We ran HSE on Pb₅STe₃Se [Imm2] and found that its formation enthalpy is -0.48 eV atom⁻¹.
We ran GGA-PBEsol on the (110) surface of TaRuCoZn [F-43m] (16.9 Å film) and found that its surface energy is 2.67 J/m².
We ran r²SCAN on Pb on the Nb site (Pb(Nb)) in B-Nb₂O₅ [C2/c] (1 in 8) and found that its total magnetization of the cell is 1 μB and its maximum atom-resolved spin moment is 0.532 μB.
We ran SG4 on the Nb₅Mo (010) surface [Cmmm] (6.8 Å film) and found that its mean density of states in a window of roughly ±0.2 eV centred on E_F is 1.160 states/eV per atom.
We ran GGA-PBEsol on the ordered CdS₀.₅Se₀.₅ (100) surface [Pmmn] (5.8 Å film) and found that its mean density of states in a window of roughly ±0.2 eV centred on E_F is 0.304 states/eV per atom.
When AuGeP₂ [I-42d] is calculated with HSE, the mean density of states in a window of roughly ±0.4 eV centred on E_F is 0.370 states/eV per atom.
We ran GGA-PBEsol on a neutral Cu-on-Ti antisite defect (Cu(Ti)) in TiMoCu [P4/nmm] (24-atom cell) and found that its mean density of states in a window of roughly ±0.4 eV centred on E_F is 0.628 states/eV per atom.
When Te substituting for Al (4-fold site) in sillimanite (Al2SiO5) [Pnma] (1 in 16) is calculated with GGA-PBEsol (remark: doubtful: the cell isn't fully relaxed), the total magnetization of the cell is 1 μB and the maximum atom-resolved spin moment is 0.164 μB.
We ran PET-OMat-S (machine-learned potential) on Ti₄FeRh [P4/mmm] and found that its G_VRH is 66.73 GPa, its aggregate Young's modulus Y (VRH) is 174.5 GPa, its elastic stiffness c11 is 261.9 GPa, its elastic stiffness c12 is 89.47 GPa, its elastic stiffness c13 is 109.0 GPa and its elastic stiffness c33 is 222.8 GPa.
We ran GGA-PBEsol on the (100) surface of Sr2CaZn9 [C2/m] (13.5 Å film) and found that its work function Φ is 2.96 eV.
We ran AM05 on the Fe₂Sb₃ (10-11) surface [R-3c] (10.4 Å film) and found that its net magnetization is 0.45 μB/atom.
When Gd on the Y site (Gd(Y)) (site 2 of 2) in Y₆As₅S [C2/m] (1 in 18) is calculated with GGA-PBEsol, the substitution energy E_sub is 0.04 eV.
When the Sc₅AsSe₄ (100) surface [Immm] (7.6 Å film) is calculated with r²SCAN, the surface energy is 1.03 J/m².
We ran r2SCAN+D3(BJ)-ATM on a neutral Sc vacancy in Sc6AlN7 [R-3] (28-atom cell, from the pure elements) and found that its defect formation enthalpy ΔH_f is 10.21 eV.
When the Nb₃WMo₈ (001) surface [Immm] (9.5 Å film) is calculated with r²SCAN, the surface energy is 3.60 J/m².
We ran HSE on Cs₂RbK₂CuSb₂ [R-3m] and found that its calculated maximum bandgap in the neighbourhood of the Fermi energy is 1.658 eV and its calculated highest occupied to lowest unoccupied eigenvalue gap is 1.658 eV.
When a neutral Fe-site vacancy (V(Fe)) (site 1 of 3) in Mn₂Fe₃Ga₃ [Pmmm] (32-atom cell) is calculated with GGA-PBEsol, the mean density of states in a window of roughly ±0.4 eV centred on E_F is 0.729 states/eV per atom, the spin polarization ratio near the Fermi energy is -33.10 %, the total magnetization of the cell is 42.54 μB and the maximum atom-resolved spin moment is 2.632 μB.
We ran HSE on Cu substituting for Al (11-fold site) in Ni6ZnAl8 [R-3] (1 in 16) and found that its substitution energy E_sub is 1.69 eV.
When the (101) surface of MnCo4 [I4/m] (8.7 Å film) is calculated with GGA-PBEsol, the work function Φ is 4.52 eV.
We ran GGA-PBEsol on La₄BiAs₂ [P2₁/m] and found that its mean density of states in a window of roughly ±0.4 eV centred on E_F is 0.763 states/eV per atom.
When a film, in (100) orientation, of Mg₂Zn₂Al (about 13 Å thick (on the ordered crystal's own axes), with In for the outermost Mg) is calculated with HISS, the mean density of states in a window of roughly ±0.2 eV centred on E_F is 0.337 states/eV per atom.
When the Mn₂Zn₅ (100) surface [C2/c] (11.7 Å film) is calculated with HSE (remark: not the ground state), the work function Φ is 4.14 eV.
We ran GGA-PBEsol on Mn on the Sc site (Mn(Sc)) in ScCuZnAl [F-43m] (1 in 8) and found that its substitution energy E_sub is 1.98 eV.
When the RhIr₂Te₆ (100) surface [C2/m] (10.0 Å film) is calculated with r2SCAN+D3(BJ), the surface energy is 0.84 J/m².